Calculated properties

With r2SCAN + T-matrix and Boltzmann transport, we obtain for a carbon dopant on an oxygen site in wurtzite ZnO (charge +4, C relaxed off the site, like an interstitial beside a vacancy, no free-carrier scattering, 1e20 defects/cm³, 300 K, relaxation-time approximation) (remark: this method missed its lab check on dopants that give free carriers; the defect's scattering is probably a little low; rough, as an atom is too loosely held to be harmonic) a phonon frequency (below which 50% of the heat is carried) of 3.2 THz and a phonon mean free path (below which 50% of the heat is carried) of 14 nm.
Calculations on a cerium dopant on an aluminum site in wurtzite AlN (neutral, 1 unpaired electron, 1e20 defects/cm³, 300 K, relaxation-time approximation) with r2SCAN + T-matrix and Boltzmann transport (remark: this method missed its lab check; leaves out scattering by the defect's spin or reorientation) yield a phonon frequency (below which 50% of the heat is carried) of 6.7 THz and a phonon mean free path (below which 50% of the heat is carried) of 48 nm.
With HSE06 (partly with r2SCAN force constants) + T-matrix and Boltzmann transport, we obtain for a platinum dopant on a gallium site in rhombohedral ZnInGaO4 (space group R3m) (ordered model, charge -1, Pt relaxed off the site, no free-carrier scattering, 1e20 defects/cm³, 300 K, relaxation-time approximation) (remark: the same calculation in r2SCAN missed its lab check on dopants that give free carriers; the defect's scattering is probably a little low; the real, disordered material conducts heat much less well) a phonon frequency (below which 50% of the heat is carried) of 1.3 THz and a phonon mean free path (below which 50% of the heat is carried) of 220 nm.
With HSE06 (partly with r2SCAN force constants) + T-matrix and Boltzmann transport, we obtain for an arsenic dopant on a zinc site in zincblende ZnTe (charge +1, no free-carrier scattering, 1e20 defects/cm³, 300 K, relaxation-time approximation) (remark: the same calculation in r2SCAN missed its lab check on dopants that give free carriers; the defect's scattering is probably a little low; from a small supercell, whose images affect the defect strongly) a phonon frequency (below which 50% of the heat is carried) of 1.2 THz and a phonon mean free path (below which 50% of the heat is carried) of 79 nm.
Calculations on an interstitial carbon atom in bixbyite In2O3 (charge +4, no free-carrier scattering, 1e20 defects/cm³, 300 K, relaxation-time approximation) with PBEsol (partly with r2SCAN force constants) + T-matrix and Boltzmann transport (remark: the same calculation in r2SCAN missed its lab check on dopants that give free carriers; the defect's scattering is probably a little low) yield a phonon frequency (below which 50% of the heat is carried) of 1.1 THz and a phonon mean free path (below which 50% of the heat is carried) of 170 nm.
With r2SCAN + T-matrix and Boltzmann transport, we obtain for a chlorine dopant on an antimony site in cubic GaSb (charge +2, no free-carrier scattering, 1e20 defects/cm³, 300 K, relaxation-time approximation) (remark: this method missed its lab check on dopants that give free carriers; the defect's scattering is probably a little low; rough, as an atom is too loosely held to be harmonic) a phonon frequency (below which 50% of the heat is carried) of 1.6 THz and a phonon mean free path (below which 50% of the heat is carried) of 30 nm.
Calculations on a germanium dopant on a zirconium site in baddeleyite (ZrO2) (neutral, 1e20 defects/cm³, 300 K, relaxation-time approximation) with HSE06 (partly with r2SCAN force constants) + T-matrix and Boltzmann transport (remark: the same calculation in r2SCAN missed its lab check; the host's anharmonic force constants fit less well than usual) yield a phonon frequency (below which 50% of the heat is carried) of 2.7 THz and a phonon mean free path (below which 50% of the heat is carried) of 22 nm.
Calculations on interstitial Cu in alpha-Ga2O3 (space group R-3c) (charge +1, no free-carrier scattering, 1e20 defects/cm³, 300 K, relaxation-time approximation) with r2SCAN + T-matrix and Boltzmann transport (remark: this method missed its lab check on dopants that give free carriers; the defect's scattering is probably a little low; rough, as an atom is too loosely held to be harmonic) yield a phonon frequency (below which 50% of the heat is carried) of 2.5 THz and a phonon mean free path (below which 50% of the heat is carried) of 61 nm.
Calculations on an iridium dopant on a germanium site in zincblende GeSi (space group F-43m) (ordered model, neutral, 1 unpaired electron, 1e20 defects/cm³, 300 K, relaxation-time approximation) with PBEsol (partly with r2SCAN force constants) + T-matrix and Boltzmann transport (remark: the same calculation in r2SCAN missed its lab check; leaves out scattering by the defect's spin or reorientation; from a small supercell, whose images affect the defect strongly; the real, disordered material conducts heat much less well) yield a phonon frequency (below which 50% of the heat is carried) of 1.3 THz and a phonon mean free path (below which 50% of the heat is carried) of 230 nm.
With PBEsol (partly with r2SCAN force constants) + T-matrix and Boltzmann transport, we obtain for a magnesium dopant on a carbon site in 3C-SiC (space group F-43m) (neutral, Mg relaxed off the site, like an interstitial beside a vacancy, 1e20 defects/cm³, 300 K, relaxation-time approximation) (remark: the same calculation in r2SCAN missed its lab check; may not be converged in the phonon mesh; from a small supercell, whose images affect the defect strongly) a phonon frequency (below which 50% of the heat is carried) of 1.8 THz and a phonon mean free path (below which 50% of the heat is carried) of 2700 nm.
With r2SCAN + T-matrix and Boltzmann transport, we obtain for nickel on a lattice site in diamond-cubic Ge (neutral, 1e20 defects/cm³, 300 K, relaxation-time approximation) (remark: this method missed its lab check; rough, as its electronic state depends on the k-points) a phonon frequency (below which 50% of the heat is carried) of 2.4 THz and a phonon mean free path (below which 50% of the heat is carried) of 66 nm.